harmonic transition-state theory on optB88-vdW//rev-vdW-DF2 run on the reaction MoOF3* → MoF3* + O* on Mo(110) (remark: the same calculation in rev-vdW-DF2 missed its lab check on barriers; the saddle has no imaginary mode on a rigid slab; an earlier saddle may be higher) finished: log10(kf/s⁻¹) at 200 °C = 9.0, log10(kf/s⁻¹) at 300 °C = 9.6, log10(kf/s⁻¹) at 400 °C = 10.1, log10 of the reverse rate constant in s⁻¹ at 300 °C, per site at unit coverages = 5.9
harmonic transition-state theory on r2SCAN+rVV10//rev-vdW-DF2 run on Langmuir–Hinshelwood step cyclo[CH(O)CH2CH2CHCHCH2CH2CH](a) + O(a) → cyclo[CCH2CH2CH(O)CHCH2CH2CH](a) + OH(a) over Ru(0001) (remark: the same calculation in rev-vdW-DF2 missed its lab check on barriers) finished: log10 of the site-normalized forward rate constant in s⁻¹ at unit coverages, 200 °C = 0.3, log10 of the site-normalized forward rate constant in s⁻¹ at unit coverages, 300 °C = 2.6, log10 of the site-normalized forward rate constant in s⁻¹ at unit coverages, 400 °C = 4.2, log10 of the reverse rate constant in s⁻¹ at 300 °C, per site at unit coverages = 4.6
harmonic transition-state theory on RPBE//rev-vdW-DF2 run on Mo–Cl bond scission of MoCl* to Mo* + Cl* over the Si termination of tetragonal MoSi2(112) finished: log10(kf/s⁻¹) at 200 °C = 0.1, log10(kf/s⁻¹) at 300 °C = 2.2, log10(kf/s⁻¹) at 400 °C = 3.7, log10 of the reverse rate constant in s⁻¹ at 300 °C, per site at unit coverages = 7.9
harmonic transition-state theory on r2SCAN+rVV10//rev-vdW-DF2 run on step H2(ad) + Cl(ad) → HCl(ad) + H(ad) on the Si termination of IrSi(011) (axis convention b < a < c) (remark: the same calculation in rev-vdW-DF2 missed its lab check on barriers) finished: log10 of the site-normalized forward rate constant in s⁻¹ at unit coverages, 200 °C = 0.5, log10 of the site-normalized forward rate constant in s⁻¹ at unit coverages, 300 °C = 2.1, log10 of the site-normalized forward rate constant in s⁻¹ at unit coverages, 400 °C = 3.1, log10 of the reverse rate constant in s⁻¹ at 300 °C, per site at unit coverages = 9.9
harmonic transition-state theory on rev-vdW-DF2 run on elementary step CH3NH* + * → CH2NH* + H* on Al3Ti(110) with Al termination (remark: this method missed its lab check on barriers) finished: log10(kf/s⁻¹) at 200 °C = -1.1, log10(kf/s⁻¹) at 300 °C = 1.3, log10(kf/s⁻¹) at 400 °C = 2.9, log10 of the reverse rate constant in s⁻¹ at 300 °C, per site at unit coverages = 8.0
harmonic transition-state theory on r2SCAN+rVV10//rev-vdW-DF2 run on the reaction C6H6* → CHCHCHCHCHCH* on Rh(111) (remark: the same calculation in rev-vdW-DF2 missed its lab check on barriers; the slab's lower magnetic state isn't used) finished: log10(kf/s⁻¹) at 200 °C = -1.8, log10(kf/s⁻¹) at 300 °C = 0.9, log10(kf/s⁻¹) at 400 °C = 2.8, log10 of the reverse rate constant in s⁻¹ at 300 °C = 7.3, log10 of the fraction of gas-phase collisions with the surface that lead to reaction at 300 °C = 0.0
harmonic transition-state theory on rev-vdW-DF2 run on cleavage of fluorine from surface-bound SiF3CH3, with SiF2CH3 and F both staying adsorbed, on tetragonal WSi2(112) terminated by silicon (remark: this method missed its lab check on barriers) finished: log10(kf/s⁻¹) at 200 °C = 1.9, log10(kf/s⁻¹) at 300 °C = 3.7, log10(kf/s⁻¹) at 400 °C = 4.9, log10 of the reverse rate constant in s⁻¹ at 300 °C, per site at unit coverages = -3.2, log10 of the fraction of gas-phase collisions with the surface that lead to reaction at 300 °C = -9.5
harmonic transition-state theory on r2SCAN+rVV10//rev-vdW-DF2 run on the reaction CH3CH(CH3)NC(CH3)O* → CH3CH(CH2)NC(CH3)O* + H* on Co(0001) (remark: the same calculation in rev-vdW-DF2 missed its lab check on barriers) finished: log10(kf/s⁻¹) at 200 °C = 3.4, log10(kf/s⁻¹) at 300 °C = 5.0, log10(kf/s⁻¹) at 400 °C = 6.1, log10 of the reverse rate constant in s⁻¹ at 300 °C, per site at unit coverages = 4.7
harmonic transition-state theory on r2SCAN+rVV10//rev-vdW-DF2 run on the reaction CHCHCHCHCHO* → CCHCHCHCHO* + H* on Ni(111) (remark: the same calculation in rev-vdW-DF2 missed its lab check on barriers) finished: log10(kf/s⁻¹) at 200 °C = 6.7, log10(kf/s⁻¹) at 300 °C = 7.9, log10(kf/s⁻¹) at 400 °C = 8.8, log10 of the reverse rate constant in s⁻¹ at 300 °C, per site at unit coverages = 8.0
harmonic transition-state theory on rev-vdW-DF2 run on dissociation step *Rh(C2H5)(CO)2 → *Rh(CO)2 + *C2H5 on the (110) facet of RhAl terminated by both Al and Rh (remark: this method missed its lab check on barriers) finished: log10(kf/s⁻¹) at 200 °C = 6.6, log10(kf/s⁻¹) at 300 °C = 7.8, log10(kf/s⁻¹) at 400 °C = 8.6, log10 of the reverse rate constant in s⁻¹ at 300 °C, per site at unit coverages = 5.0
harmonic transition-state theory on optB88-vdW//rev-vdW-DF2 run on the reaction CuCl* → Cu* + Cl* on Al-terminated θ-CuAl2(001) precovered with 4.1 CH3 per nm², 1.46 nm² cell (remark: the same calculation in rev-vdW-DF2 missed its lab check on clean surfaces' barriers; the surface itself rearranges; an adsorbed state may be short-lived; it may split as it lands; no saddle, as the path falls straight to the products) finished: log10(kf/s⁻¹) at 200 °C = 12.7, log10(kf/s⁻¹) at 300 °C = 12.6, log10(kf/s⁻¹) at 400 °C = 12.6
harmonic transition-state theory on rev-vdW-DF2 run on reaction Cu(dmap)2* + H* → Cu(dmap)* + Hdmap* on Cu(111), Hdmap: 1-dimethylamino-2-propanol, dmap: 1-dimethylamino-2-propoxide (remark: this method missed its lab check on barriers; the saddle is only one stage's, and another may be higher; DFT didn't follow the whole path) finished: log10 of the site-normalized forward rate constant in s⁻¹ at unit coverages, 200 °C = 6.0, log10 of the site-normalized forward rate constant in s⁻¹ at unit coverages, 300 °C = 7.3, log10 of the site-normalized forward rate constant in s⁻¹ at unit coverages, 400 °C = 8.2, log10 of the reverse rate constant in s⁻¹ at 300 °C, per site at unit coverages = 6.2
harmonic transition-state theory on r2SCAN+rVV10//rev-vdW-DF2 run on elementary step SiCl3OCH3* + * → SiCl2OCH3* + Cl* on TaSi2(10-12) with Si termination (remark: the same calculation in rev-vdW-DF2 missed its lab check on barriers) finished: log10(kf/s⁻¹) at 200 °C = 5.7, log10(kf/s⁻¹) at 300 °C = 6.9, log10(kf/s⁻¹) at 400 °C = 7.8, log10 of the reverse rate constant in s⁻¹ at 300 °C, per site at unit coverages = -4.9, log10 of the fraction of gas-phase collisions with the surface that lead to reaction at 300 °C = -5.9
harmonic transition-state theory on optB88-vdW//rev-vdW-DF2 run on the reaction CH3CHCH3* → CH3CHCH2* + H* on Al-terminated γ-TiAl(110) (remark: the same calculation in rev-vdW-DF2 missed its lab check on barriers) finished: log10(kf/s⁻¹) at 200 °C = 3.3, log10(kf/s⁻¹) at 300 °C = 5.0, log10(kf/s⁻¹) at 400 °C = 6.1, log10 of the reverse rate constant in s⁻¹ at 300 °C, per site at unit coverages = 3.6
harmonic transition-state theory on RPBE//rev-vdW-DF2 run on surface reaction O2_ads → 2 O_ads at the Al/Sc-terminated (111) surface of Al3Sc (remark: it probably has a faster way to split) finished: log10(kf/s⁻¹) at 200 °C = 12.9, log10(kf/s⁻¹) at 300 °C = 12.9, log10(kf/s⁻¹) at 400 °C = 12.9, log10 of the reverse rate constant in s⁻¹ at 300 °C, per site at unit coverages = -32.9, log10 of the fraction of gas-phase collisions with the surface that lead to reaction at 300 °C = 0.0
harmonic transition-state theory on r2SCAN+rVV10//rev-vdW-DF2 run on CH3OH* dissociation to CH2OH* + H* over ε-TaN(10-11) with N termination (remark: the same calculation in rev-vdW-DF2 missed its lab check on barriers) finished: log10(kf/s⁻¹) at 200 °C = 4.7, log10(kf/s⁻¹) at 300 °C = 5.9, log10(kf/s⁻¹) at 400 °C = 6.8, log10 of the reverse rate constant in s⁻¹ at 300 °C, per site at unit coverages = -0.2, log10 of the fraction of gas-phase collisions with the surface that lead to reaction at 300 °C = 0.0